Calculated properties

Compound, System, Method, Remark, Spin density integrated over the atom's Voronoi cell [electrons]
monoclinic HfO2, "nitrogen-on-oxygen substitution adjacent to a lanthanum-on-hafnium substitution, charge -1, spin 1/2, on the O site with 4 Hf at a mean 2.20 Å, about C1 symmetry, nucleus: Hf with 6 O at 2.05 to 2.24 Å and 1 N at 2.24 Å, 2.24 Å from the atom with the most spin", DD-PBE0 on HSE06 geometries, this charge is never the stable one, -0.004